Simulation summary

DFT-PBE run on GaS, two-dimensional crystal, +3% in-plane uniaxial strain perpendicular to the shortest lattice vector finished: mean distance to the nearest neighbour = 2.376 Å, height between the outermost atoms = 4.629 Å, shortest distance from S to its first shell of neighbours = 2.376 Å, longest distance from S to its first shell of neighbours = 2.399 Å, transverse strain in the plane = -0.635 %
DFT (LDA) run on Cd6S3SeTe2 [#156], +3% equibiaxial strain in (11-20), other strain components zero finished: mean distance to the nearest neighbour = 2.610 Å, shortest distance from Se to its first shell of neighbours = 2.649 Å, longest distance from Se to its first shell of neighbours = 2.663 Å
DFT-PBEsol run on AgSc2GeN4 [#187], sheared by +1.5% between the [0001] and [11-20] axes finished: mean distance to the nearest neighbour = 2.032 Å, shortest distance from Ag to its first shell of neighbours = 2.073 Å, longest distance from Ag to its first shell of neighbours = 2.074 Å
DFT-PBEsol run on SnOsO [#31], +2.4% equibiaxial strain in (001), other strain components zero finished: mean distance to the nearest neighbour = 2.134 Å, shortest distance from O to its first shell of neighbours = 2.071 Å, longest distance from O to its first shell of neighbours = 2.260 Å
DFT-PBE run on SnBiInSe4, sheet finished: mean distance to the nearest neighbour = 2.875 Å, height between the outermost atoms = 10.26 Å, lattice constant a = 4.149 Å, mean distance from the In site to its 6 nearest neighbours = 2.868 Å
DFT-PBE run on ordered Hf0.5Ti0.5GeO4 [#65], at the lattice parameters of HfZr2TiO8 finished: mean distance to the nearest neighbour = 2.032 Å, mean distance from the Ge site to its 6 nearest neighbours = 2.050 Å
DFT-PBEsol run on CsKTe [F-43m], on the lattice of CsKSe finished: mean distance to the nearest neighbour = 3.473 Å, mean distance from the Te site to its 8 nearest neighbours = 3.473 Å
DFT-PBE run on α-KHF2, +1.5% strain along [100], no Poisson relaxation finished: mean distance to the nearest neighbour = 1.567 Å, shortest distance from H to its first shell of neighbours = 1.153 Å, longest distance from H to its first shell of neighbours = 1.153 Å
DFT-PBEsol run on PbGe2SiO8 [#35], at the lattice parameters of WGe2SiO8 finished: mean distance to the nearest neighbour = 1.837 Å, mean distance from the Pb site to its 6 nearest neighbours = 2.085 Å
DFT-PBE run on B20 CoSi [#198], sheared by +3% between the [001] and [110] axes finished: mean distance to the nearest neighbour = 2.313 Å, shortest distance from Co to its first shell of neighbours = 2.290 Å, longest distance from Co to its first shell of neighbours = 2.773 Å
DFT-PBEsol run on Sc5In2N7 [Immm], -2.4% uniaxial strain along [100], other dimensions held finished: mean distance to the nearest neighbour = 2.209 Å, shortest distance from Sc to its first shell of neighbours = 2.173 Å, longest distance from Sc to its first shell of neighbours = 2.268 Å
DFT-PBE run on NbBiPb2O6 [#38], +2% strain along [001], no Poisson relaxation finished: mean distance to the nearest neighbour = 2.067 Å, shortest distance from Nb to its first shell of neighbours = 1.826 Å, longest distance from Nb to its first shell of neighbours = 1.924 Å